DFT results

- MgZnTe2 in P3m1, +2.4% biaxial strain in the (0001) plane: DFT (PBEsol) average electron effective mass 0.12 m₀